Calculated properties

B2NP (Pmn21, #31)
functional: DFT-PBEsol
volume: 8.5 Å³ per atom

Cl6PtS2 (P-1, #2), at a pressure of 2 GPa
functional: r2SCAN+D3(BJ)
volume: 22.7 Å³ per atom

BIn3N4 (P-43m, #215)
functional: mBEEF
volume: 12.5 Å³ per atom

AgInSnTe4 (I-4, #82)
functional: r2SCAN+SOC
volume: 35.3 Å³ per atom